Compound & Case & Method & Remark & Nuclear quadrupole coupling constant C_Q of ¹⁷O [MHz] \\
\hline
amorphous ternary oxide containing gallium and zinc in a mole ratio of 5 to 1 & O atom (bonded to 3 Ga; 2.82 Å from the defect) at interstitial H (charge -1; as H on metal; nearest metals Ga at 1.6 Å, Zn at 2.2 Å, Zn at 2.8 Å, Ga at 2.9 Å and Ga at 3.0 Å) & HSE06 on r2SCAN geometries & such values missed their lab check; a learned potential made the glass; usually not the lowest form at this charge & 6.01 \\